{"formula": "K3Re2OBr10", "sg": "I4/mmm", "xc": "PBE", "density of states N(E) averaged over approximately E_F ± 0.4 eV [states/eV per atom]": 0.279, "degree of spin polarisation around E_F [%]": -52.66, "largest local spin magnetic moment μ_spin [Bohr magnetons]": 1.206}
{"formula": "Ru₂SrBaO₆", "sg": "#123", "xc": "BLYP", "magnetization M [μB/atom]": 0.39}
{"formula": "GeHf₂C₂Sn", "sg": "#156", "xc": "LDA", "average volume per atom [Å³ per atom]": 17.7}
{"formula": "α-germanium(IV) nitride", "case": "+1.2% [0001] uniaxial strain", "xc": "PBEsol", "remark": "doubtful", "harmonic average of the effective mass of holes over crystal directions [m₀]": 1.409}
{"formula": "Ti2N2O", "sg": "Cmc21", "xc": "PBE", "calculated minimum direct band gap [eV]": 2.155}
{"formula": "ZnPtSi₂", "sg": "#164", "xc": "r2SCAN", "calculated VBM–CBM gap [eV]": 0.00}
{"formula": "LaAu3InAl", "sg": "P2/m", "xc": "PET-OMat-S (machine-learned potential)", "bulk modulus B [GPa]": 89}
{"formula": "HfSi₂O₆", "sg": "#21", "case": "uniaxial ε_[010] = +2%, ε_⊥ = 0", "xc": "PBE", "remark": "doubtful", "harmonic average of the effective mass of holes over crystal directions [m₀]": 2.058}
{"formula": "hexagonal chromium disilicide", "xc": "PET-OMat-S+D3(BJ) (machine-learned potential)", "minimum optical phonon frequency ω_min at the Γ point (imaginary modes negative) [1/cm]": 214.3}
{"formula": "Y2TaNbO8", "sg": "C2", "case": "+1.2% biaxial strain in the (010) plane", "xc": "PBEsol", "average volume per atom [Å³ per atom]": 12.3}
{"formula": "CuInSn2O6", "sg": "Pmm2", "case": "+1.2% uniaxial strain along [001]", "xc": "PBEsol", "length of lattice vector a [Å]": 3.421, "b lattice parameter [Å]": 7.906, "lattice constant c [Å]": 5.165, "density [g/cm³]": 6.083, "average nearest-neighbor distance [Å]": 2.004, "shortest Sn–X distance (X in the first shell) [Å]": 1.959}
{"formula": "Zn₂GeSiN₄", "sg": "#7", "case": "(100) plane strained biaxially by +1%", "xc": "mBJ", "calculated VBM–CBM gap [eV]": 3.46}